{"compound": "Zn10YSr", "space_group": "Pmmm", "method": "DFT (r2SCAN)", "plasma frequency [eV]": 5.10, "rms Fermi velocity [×10⁵ m/s]": 7.56, "resistivity times mean free path [×10⁻¹⁶ Ω m²]": 15.1, "lowest plasma frequency [eV]": 4.42, "highest plasma frequency [eV]": 5.86, "resistivity times mean free path along best axis [×10⁻¹⁶ Ω m²]": 12.7}
{"compound": "Pt3Pd4Mg", "space_group": "C2/m", "method": "DFT (r2SCAN)", "plasma frequency [eV]": 3.44, "rms Fermi velocity [×10⁵ m/s]": 2.27, "resistivity times mean free path [×10⁻¹⁶ Ω m²]": 11.4, "lowest plasma frequency [eV]": 3.15, "highest plasma frequency [eV]": 3.68, "resistivity times mean free path along best axis [×10⁻¹⁶ Ω m²]": 10.5}
{"compound": "Pt5Fe4", "space_group": "I4/mmm", "method": "DFT (r2SCAN)", "plasma frequency [eV]": 5.22, "rms Fermi velocity [×10⁵ m/s]": 4.45, "resistivity times mean free path [×10⁻¹⁶ Ω m²]": 11.8, "lowest plasma frequency [eV]": 5.10, "highest plasma frequency [eV]": 5.45, "resistivity times mean free path along best axis [×10⁻¹⁶ Ω m²]": 9.37}
{"compound": "Al3PdSc3Si2", "space_group": "P-62m", "method": "DFT (r2SCAN)", "plasma frequency [eV]": 3.09, "rms Fermi velocity [×10⁵ m/s]": 3.92, "resistivity times mean free path [×10⁻¹⁶ Ω m²]": 21.6, "lowest plasma frequency [eV]": 2.61, "highest plasma frequency [eV]": 3.31, "resistivity times mean free path along best axis [×10⁻¹⁶ Ω m²]": 19.3}
{"compound": "In4ZnAg15", "space_group": "P4/mmm", "method": "DFT (r2SCAN)", "plasma frequency [eV]": 7.63, "rms Fermi velocity [×10⁵ m/s]": 11.8, "resistivity times mean free path [×10⁻¹⁶ Ω m²]": 10.5, "lowest plasma frequency [eV]": 7.17, "highest plasma frequency [eV]": 7.84, "resistivity times mean free path along best axis [×10⁻¹⁶ Ω m²]": 9.90}
{"compound": "LaMgPt4Ga2", "space_group": "R-3m", "method": "DFT (r2SCAN)", "plasma frequency [eV]": 4.94, "rms Fermi velocity [×10⁵ m/s]": 6.87, "resistivity times mean free path [×10⁻¹⁶ Ω m²]": 15.0, "lowest plasma frequency [eV]": 3.56, "highest plasma frequency [eV]": 5.50, "resistivity times mean free path along best axis [×10⁻¹⁶ Ω m²]": 12.5}
{"compound": "BaAu9Sb2", "space_group": "R-3m", "method": "DFT (r2SCAN)", "plasma frequency [eV]": 3.55, "rms Fermi velocity [×10⁵ m/s]": 5.77, "resistivity times mean free path [×10⁻¹⁶ Ω m²]": 24.6, "lowest plasma frequency [eV]": 3.01, "highest plasma frequency [eV]": 3.80, "resistivity times mean free path along best axis [×10⁻¹⁶ Ω m²]": 21.9}
{"compound": "Ga6Ir4Sr", "space_group": "P-6m2", "method": "DFT (r2SCAN)", "plasma frequency [eV]": 3.93, "rms Fermi velocity [×10⁵ m/s]": 5.81, "resistivity times mean free path [×10⁻¹⁶ Ω m²]": 20.0, "lowest plasma frequency [eV]": 2.84, "highest plasma frequency [eV]": 5.50, "resistivity times mean free path along best axis [×10⁻¹⁶ Ω m²]": 11.2}
{"compound": "SnSbAs", "space_group": "P3m1", "method": "r2SCAN+rVV10", "plasma frequency [eV]": 9.79, "rms Fermi velocity [×10⁵ m/s]": 13.1, "resistivity times mean free path [×10⁻¹⁶ Ω m²]": 7.15, "lowest plasma frequency [eV]": 9.70, "highest plasma frequency [eV]": 9.95, "resistivity times mean free path along best axis [×10⁻¹⁶ Ω m²]": 7.12}
{"compound": "Sc2MgRh5B2", "space_group": "P4/mbm", "method": "DFT (r2SCAN)", "plasma frequency [eV]": 3.25, "rms Fermi velocity [×10⁵ m/s]": 3.64, "resistivity times mean free path [×10⁻¹⁶ Ω m²]": 18.3, "lowest plasma frequency [eV]": 3.00, "highest plasma frequency [eV]": 3.70, "resistivity times mean free path along best axis [×10⁻¹⁶ Ω m²]": 13.0}
{"compound": "SnGa5In8", "space_group": "I-4", "method": "DFT (r2SCAN)", "plasma frequency [eV]": 5.92, "rms Fermi velocity [×10⁵ m/s]": 8.69, "resistivity times mean free path [×10⁻¹⁶ Ω m²]": 13.3, "lowest plasma frequency [eV]": 5.83, "highest plasma frequency [eV]": 6.10, "resistivity times mean free path along best axis [×10⁻¹⁶ Ω m²]": 12.7}
{"compound": "BaAu4Sb4", "space_group": "P42/n", "method": "r2SCAN+rVV10", "plasma frequency [eV]": 3.21, "rms Fermi velocity [×10⁵ m/s]": 5.58, "resistivity times mean free path [×10⁻¹⁶ Ω m²]": 30.4, "lowest plasma frequency [eV]": 1.99, "highest plasma frequency [eV]": 4.79, "resistivity times mean free path along best axis [×10⁻¹⁶ Ω m²]": 14.2}
{"compound": "Hf2YP3", "space_group": "P-3m1", "method": "DFT (r2SCAN)", "plasma frequency [eV]": 4.68, "rms Fermi velocity [×10⁵ m/s]": 7.37, "resistivity times mean free path [×10⁻¹⁶ Ω m²]": 17.2, "lowest plasma frequency [eV]": 3.93, "highest plasma frequency [eV]": 5.01, "resistivity times mean free path along best axis [×10⁻¹⁶ Ω m²]": 15.2}
{"compound": "Ba2Pd3AgIn4", "space_group": "P-4m2", "method": "DFT (r2SCAN)", "plasma frequency [eV]": 3.98, "rms Fermi velocity [×10⁵ m/s]": 5.32, "resistivity times mean free path [×10⁻¹⁶ Ω m²]": 18.0, "lowest plasma frequency [eV]": 3.33, "highest plasma frequency [eV]": 4.27, "resistivity times mean free path along best axis [×10⁻¹⁶ Ω m²]": 15.2}
{"compound": "Ti8Pt7Al15", "space_group": "Imm2", "method": "DFT (r2SCAN)", "plasma frequency [eV]": 0.57, "rms Fermi velocity [×10⁵ m/s]": 1.38, "resistivity times mean free path [×10⁻¹⁶ Ω m²]": 229, "lowest plasma frequency [eV]": 0.55, "highest plasma frequency [eV]": 0.59, "resistivity times mean free path along best axis [×10⁻¹⁶ Ω m²]": 220}
{"compound": "ZrVAl", "space_group": "Imma", "method": "DFT (r2SCAN)", "plasma frequency [eV]": 2.27, "rms Fermi velocity [×10⁵ m/s]": 2.41, "resistivity times mean free path [×10⁻¹⁶ Ω m²]": 25.0, "lowest plasma frequency [eV]": 1.75, "highest plasma frequency [eV]": 2.83, "resistivity times mean free path along best axis [×10⁻¹⁶ Ω m²]": 17.4}
{"compound": "SnZrSc3", "space_group": "P21/m", "method": "DFT (r2SCAN)", "plasma frequency [eV]": 1.43, "rms Fermi velocity [×10⁵ m/s]": 1.67, "resistivity times mean free path [×10⁻¹⁶ Ω m²]": 44.0, "lowest plasma frequency [eV]": 1.19, "highest plasma frequency [eV]": 1.54, "resistivity times mean free path along best axis [×10⁻¹⁶ Ω m²]": 38.1}
{"compound": "Ga3ZnSr2", "space_group": "Fmmm", "method": "DFT (r2SCAN)", "plasma frequency [eV]": 3.71, "rms Fermi velocity [×10⁵ m/s]": 4.72, "resistivity times mean free path [×10⁻¹⁶ Ω m²]": 19.1, "lowest plasma frequency [eV]": 2.39, "highest plasma frequency [eV]": 4.25, "resistivity times mean free path along best axis [×10⁻¹⁶ Ω m²]": 15.4}
{"compound": "Pd3NiSr2As4", "space_group": "P-4m2", "method": "DFT (r2SCAN)", "plasma frequency [eV]": 3.96, "rms Fermi velocity [×10⁵ m/s]": 4.66, "resistivity times mean free path [×10⁻¹⁶ Ω m²]": 17.1, "lowest plasma frequency [eV]": 1.64, "highest plasma frequency [eV]": 4.71, "resistivity times mean free path along best axis [×10⁻¹⁶ Ω m²]": 12.3}
{"compound": "GaBiAsO6", "space_group": "P-31c", "method": "DFT (r2SCAN)", "plasma frequency [eV]": 2.71, "rms Fermi velocity [×10⁵ m/s]": 3.78, "resistivity times mean free path [×10⁻¹⁶ Ω m²]": 26.8, "lowest plasma frequency [eV]": 2.45, "highest plasma frequency [eV]": 3.18, "resistivity times mean free path along best axis [×10⁻¹⁶ Ω m²]": 20.6}
{"compound": "Nb4InS8", "space_group": "F-43m", "method": "DFT (r2SCAN)", "plasma frequency [eV]": 1.09, "rms Fermi velocity [×10⁵ m/s]": 1.29, "resistivity times mean free path [×10⁻¹⁶ Ω m²]": 54.4}
{"compound": "Y8Si3AsTe4", "space_group": "R-3m", "method": "r2SCAN+rVV10", "plasma frequency [eV]": 2.75, "rms Fermi velocity [×10⁵ m/s]": 6.74, "resistivity times mean free path [×10⁻¹⁶ Ω m²]": 44.5, "lowest plasma frequency [eV]": 2.52, "highest plasma frequency [eV]": 2.85, "resistivity times mean free path along best axis [×10⁻¹⁶ Ω m²]": 41.8}
{"compound": "Pt2HfScCa", "space_group": "I-4m2", "method": "DFT (r2SCAN)", "plasma frequency [eV]": 3.24, "rms Fermi velocity [×10⁵ m/s]": 3.45, "resistivity times mean free path [×10⁻¹⁶ Ω m²]": 17.4, "lowest plasma frequency [eV]": 3.19, "highest plasma frequency [eV]": 3.34, "resistivity times mean free path along best axis [×10⁻¹⁶ Ω m²]": 16.3}
{"compound": "NiCo2Ti3", "space_group": "P-3m1", "method": "DFT (r2SCAN)", "plasma frequency [eV]": 3.33, "rms Fermi velocity [×10⁵ m/s]": 2.92, "resistivity times mean free path [×10⁻¹⁶ Ω m²]": 14.0, "lowest plasma frequency [eV]": 3.29, "highest plasma frequency [eV]": 3.41, "resistivity times mean free path along best axis [×10⁻¹⁶ Ω m²]": 13.1}
{"compound": "Ni2Pt2Zn3", "space_group": "C2/m", "method": "DFT (r2SCAN)", "plasma frequency [eV]": 5.07, "rms Fermi velocity [×10⁵ m/s]": 4.90, "resistivity times mean free path [×10⁻¹⁶ Ω m²]": 10.7, "lowest plasma frequency [eV]": 4.65, "highest plasma frequency [eV]": 5.63, "resistivity times mean free path along best axis [×10⁻¹⁶ Ω m²]": 9.39}
{"compound": "PdRhNi3", "space_group": "P-1", "method": "DFT (r2SCAN)", "plasma frequency [eV]": 4.62, "rms Fermi velocity [×10⁵ m/s]": 3.09, "resistivity times mean free path [×10⁻¹⁶ Ω m²]": 9.05, "lowest plasma frequency [eV]": 4.19, "highest plasma frequency [eV]": 5.11, "resistivity times mean free path along best axis [×10⁻¹⁶ Ω m²]": 8.25}
{"compound": "AlIn3Y5", "space_group": "P63/mcm", "method": "DFT (r2SCAN)", "plasma frequency [eV]": 1.90, "rms Fermi velocity [×10⁵ m/s]": 2.49, "resistivity times mean free path [×10⁻¹⁶ Ω m²]": 37.9, "lowest plasma frequency [eV]": 1.52, "highest plasma frequency [eV]": 2.49, "resistivity times mean free path along best axis [×10⁻¹⁶ Ω m²]": 23.1}
{"compound": "AlMgLa2N", "space_group": "P4/mmm", "method": "DFT (r2SCAN)", "plasma frequency [eV]": 2.25, "rms Fermi velocity [×10⁵ m/s]": 4.20, "resistivity times mean free path [×10⁻¹⁶ Ω m²]": 42.6, "lowest plasma frequency [eV]": 2.12, "highest plasma frequency [eV]": 2.48, "resistivity times mean free path along best axis [×10⁻¹⁶ Ω m²]": 37.2}
{"compound": "Mg2NiGe2", "space_group": "C2/m", "method": "DFT (r2SCAN)", "plasma frequency [eV]": 4.73, "rms Fermi velocity [×10⁵ m/s]": 6.97, "resistivity times mean free path [×10⁻¹⁶ Ω m²]": 16.3, "lowest plasma frequency [eV]": 3.61, "highest plasma frequency [eV]": 5.69, "resistivity times mean free path along best axis [×10⁻¹⁶ Ω m²]": 11.9}
{"compound": "AuPtMgY", "space_group": "F-43m", "method": "DFT (r2SCAN)", "plasma frequency [eV]": 7.02, "rms Fermi velocity [×10⁵ m/s]": 8.48, "resistivity times mean free path [×10⁻¹⁶ Ω m²]": 8.91}
{"compound": "Ir2AlB2", "space_group": "I4/mmm", "method": "DFT (r2SCAN)", "plasma frequency [eV]": 5.74, "rms Fermi velocity [×10⁵ m/s]": 6.10, "resistivity times mean free path [×10⁻¹⁶ Ω m²]": 9.89, "lowest plasma frequency [eV]": 3.06, "highest plasma frequency [eV]": 6.68, "resistivity times mean free path along best axis [×10⁻¹⁶ Ω m²]": 7.49}
{"compound": "Cu2TiV3P6O24", "space_group": "P1", "method": "r2SCAN+U", "plasma frequency [eV]": 0.24, "rms Fermi velocity [×10⁵ m/s]": 0.47, "resistivity times mean free path [×10⁻¹⁶ Ω m²]": 444, "lowest plasma frequency [eV]": 0.12, "highest plasma frequency [eV]": 0.36, "resistivity times mean free path along best axis [×10⁻¹⁶ Ω m²]": 239}